DFT results

Task: estimate the r2SCAN result for neutral magnesium on the sodium site (site 3 of 4) in Na4MgSi2Se6 in C2 (simulation box of 26 atoms).
Answer: mean outward relaxation of the nearest neighbours around the defect -0.076 Å and largest atomic shift in the host crystal 0.136 Å

Task: estimate the r2SCAN result for neutral silver on the lead site in Cs2AgPbCl6 (cesium silver lead chloride) in I4/m (simulation box of 40 atoms).
Answer: mean outward relaxation of the nearest neighbours around the defect -0.049 Å and largest atomic shift in the host crystal 0.284 Å

Q: What does PBEsol give for a neutral Ca-on-Sn antisite in Ba4CaSn3O12 in Im-3m (40-atom cell)?
A: The mean outward relaxation of the nearest neighbours around the defect is 0.107 Å and the largest atomic shift in the host crystal is 0.119 Å.

Task: estimate the r2SCAN result for a neutral barium vacancy defect in Ba2Ag4Bi3Sb (barium silver bismuth antimonide) in P-4m2 (simulation box of 30 atoms).
Answer: mean outward relaxation of the nearest neighbours around the defect -0.012 Å and largest atomic shift in the host crystal 0.059 Å

Task: estimate the r2SCAN result for neutral copper on the titanium site in Cu4TiTe4 (copper titanium telluride) in I-42m (simulation box of 36 atoms).
Answer: mean outward relaxation of the nearest neighbours around the defect -0.016 Å and largest atomic shift in the host crystal 0.098 Å

Q: What does r2SCAN give for a neutral tellurium vacancy defect in ZnTe2V2O10 in P-1 (simulation box of 30 atoms)?
A: The mean outward relaxation of the nearest neighbours around the defect is 0.364 Å and the largest atomic shift in the host crystal is 1.203 Å.

Task: estimate the r2SCAN result for a neutral antimony vacancy defect in Ti10Al3Sb3 (titanium aluminum antimonide) in P-62m (simulation box of 32 atoms).
Answer: mean outward relaxation of the nearest neighbours around the defect -0.080 Å and largest atomic shift in the host crystal 0.209 Å

Q: What does r2SCAN give for neutral cobalt on the yttrium site in YCoGe (yttrium cobalt germanide) in P4/nmm (simulation box of 24 atoms)?
A: The mean outward relaxation of the nearest neighbours around the defect is 0.000 Å and the largest atomic shift in the host crystal is 0.093 Å.

Q: What does r2SCAN give for a neutral nickel vacancy defect (next to 1 Ca and 11 Ni) in Ca-Ni compound CaNi8 in I4/mmm (simulation box of 27 atoms)?
A: The mean outward relaxation of the nearest neighbours around the defect is -0.029 Å and the largest atomic shift in the host crystal is 1.234 Å.

Task: estimate the r2SCAN result for a neutral phosphorus vacancy defect (site 1 of 4) in In6P4AsSb in C2 (simulation box of 36 atoms).
Answer: mean outward relaxation of the nearest neighbours around the defect -0.238 Å and largest atomic shift in the host crystal 0.414 Å

Task: estimate the r2SCAN result for a neutral oxygen vacancy defect (4-fold site) in SrTa2Nb2O6 (strontium tantalum niobium oxide) in P4/mmm (simulation box of 33 atoms).
Answer: mean outward relaxation of the nearest neighbours around the defect -0.086 Å and largest atomic shift in the host crystal 0.087 Å

Q: What does r2SCAN give for a neutral Sr-on-Ti antisite in Sr3TaTi2O9 in P-3m1 (45-atom cell)?
A: The mean outward relaxation of the nearest neighbours around the defect is 0.235 Å and the largest atomic shift in the host crystal is 0.445 Å.

Task: estimate the r2SCAN result for a neutral lead vacancy defect in PbTe2 (lead telluride) in Pa-3 (simulation box of 24 atoms).
Answer: mean outward relaxation of the nearest neighbours around the defect -0.043 Å and largest atomic shift in the host crystal 0.048 Å

Task: estimate the r2SCAN result for a neutral cobalt vacancy defect (site 1 of 3) in Ru-Rh-Co-Al compound Ru2RhCo3Al6 in Pm (simulation box of 36 atoms).
Answer: mean outward relaxation of the nearest neighbours around the defect -0.001 Å and largest atomic shift in the host crystal 0.041 Å

Q: What does r2SCAN give for neutral lanthanum on the gallium site (4-fold site) in La-Ir-Cu-Ga compound La2Ir4CuGa3 in P-4m2 (simulation box of 30 atoms)?
A: The mean outward relaxation of the nearest neighbours around the defect is 0.191 Å and the largest atomic shift in the host crystal is 0.200 Å.

Task: estimate the r2SCAN result for a neutral Hf-on-Sc antisite in Sc3Hf5N8 in R-3m (32-atom cell).
Answer: mean outward relaxation of the nearest neighbours around the defect -0.012 Å and largest atomic shift in the host crystal 0.016 Å

Task: estimate the r2SCAN+D3(BJ) result for a neutral Zr-on-Hf antisite in HfZrSe3Te in C2/m (36-atom cell).
Answer: mean outward relaxation of the nearest neighbours around the defect 0.020 Å and largest atomic shift in the host crystal 0.023 Å

Q: What does r2SCAN give for a neutral platinum vacancy defect (next to 6 Co, 2 Ni and 4 Pt) in Co-Pt-Ni compound Co5Pt6Ni in Immm (simulation box of 36 atoms)?
A: The mean outward relaxation of the nearest neighbours around the defect is -0.060 Å and the largest atomic shift in the host crystal is 0.076 Å.

Task: estimate the r2SCAN result for a neutral palladium vacancy defect in Hf3Pd4Bi2Sb2 (hafnium palladium bismuth antimonide) in Fmm2 (simulation box of 33 atoms).
Answer: mean outward relaxation of the nearest neighbours around the defect -0.130 Å and largest atomic shift in the host crystal 0.193 Å

Q: What does PBEsol give for neutral lead on the selenium site (site 2 of 2) in Pb4SSe3 in Imm2 (simulation box of 32 atoms)?
A: The mean outward relaxation of the nearest neighbours around the defect is 0.069 Å and the largest atomic shift in the host crystal is 0.117 Å.

Q: What does PBEsol give for a neutral chromium vacancy defect in CrPd5P (chromium palladium phosphide) in P4/mmm (simulation box of 28 atoms)?
A: The mean outward relaxation of the nearest neighbours around the defect is 0.002 Å and the largest atomic shift in the host crystal is 0.008 Å.

Q: What does r2SCAN give for a neutral chlorine vacancy defect in Fr2SiCl6 in Fm-3m (simulation box of 36 atoms)?
A: The mean outward relaxation of the nearest neighbours around the defect is 0.098 Å and the largest atomic shift in the host crystal is 0.105 Å.

Q: What does r2SCAN give for a neutral gallium vacancy defect (site 1 of 3) in Ca-Pt-Cu-Ga compound Ca2Pt3CuGa4 in P-4m2 (simulation box of 30 atoms)?
A: The mean outward relaxation of the nearest neighbours around the defect is 0.022 Å and the largest atomic shift in the host crystal is 0.085 Å.

Task: estimate the r2SCAN result for a neutral aluminum vacancy defect (site 2 of 2) in Ti-Ru-Al compound TiRu5Al4 in P4/mmm (simulation box of 40 atoms).
Answer: mean outward relaxation of the nearest neighbours around the defect -0.075 Å and largest atomic shift in the host crystal 0.102 Å